HSE06 hybrid DFT gives Ag migration by the interstitial mechanism in InGaZnO4 (ordered crystalline, charge +1) (remark: this method missed its lab check) a [0 1 0] migration barrier of 0.37 eV.
HSE06 hybrid DFT gives cubic cadmium beryllium selenide Cd3BeSe4(110) in P-43m, cubic (terminated by Se over 2 Cd, from the bulk band edges) an ionization energy of 6.3 eV.
r2SCAN meta-GGA gives tetragonal strontium cobalt gold nitride Sr2CoAuN(001) in P4/mmm, tetragonal (terminated by half a layer of CoAu over Sr2N) a half the trace of the surface stress tensor (tensile positive) of 0.9 N/m.
r2SCAN+rVV10 with HSE06 band edges gives Si_Se in tetragonal SiSe2 (silicon diselenide) in I-42d, tetragonal a zero-phonon line for hole capture in charge state -1 of 1.77 eV, a reorganization energy for hole capture by the q = -1 defect of 0.29 eV, an average phonon energy for hole capture in charge state -1 of 41 meV, a classical barrier height E_b for nonradiative h⁺ capture at q = -1 of 1.88 eV, a peak emission energy E_em for hole capture at charge -1 (if radiative) of 1.48 eV and a spectral width of the emission at T = 300 K (h⁺ capture, initial q = -1) of 0.32 eV.
r2SCAN meta-GGA predicts that a chemically disordered alloy of BaxSr1−xO (x = 0.108) in Fm-3m, cubic has a formation enthalpy of -2.9 eV atom⁻¹.
r2SCAN meta-GGA predicts that a Ga_Zr-Y_Zr pair in monoclinic zirconium dioxide has a metastable transition level ε(−/2−) measured from the VBM of 0.53 eV.
r2SCAN with HSE06 band edges predicts that Vac_Ge in tetragonal Zn2GeSiP4 in I-4, tetragonal (remark: further charges may be stable) has a transition level ε(2+/+) measured from the VBM of 0.42 eV, a transition level ε(2+/+) measured down from the CBM of 1.47 eV, a transition level ε(+/0) measured from the VBM of 0.75 eV, a transition level ε(+/0) measured down from the CBM of 1.14 eV, a transition level ε(0/3−) measured from the VBM of 1.63 eV and a transition level ε(0/3−) measured down from the CBM of 0.26 eV.
r2SCAN+rVV10 with HSE06 band edges gives Vac_As in trigonal Ge2As2Se5 in P-3m1, trigonal (at the defect's most favorable μ limit) (remark: By its imaginary polar vibration the perfect crystal would distort at 0 K, and these numbers are for the undistorted form; Its formation energy is below zero at every Fermi level, so either the crystal takes up this defect in bulk, or a competing phase that would limit it isn't listed) an E_f(q = 0, E_F = E_VBM) of -0.51 eV, an E_f(q = -1, E_F = E_VBM) of -0.51 eV, an E_f(q = -2, E_F = E_VBM) of -0.50 eV and an E_f(q = -3, E_F = E_VBM) of -0.49 eV.